crystal & system & theory & remark & pairing energy (positive means attraction) for Fermi level at the conduction band minimum [eV] \\
\hline
A-type La$_2$O$_3$ & nearest-neighbor $\mathrm{Si_{La}}$–$\mathrm{O_{i}}$ pair & hybrid DFT (HSE06) & the host may rearrange around Si_La–O_i(-3) & 0.56 \\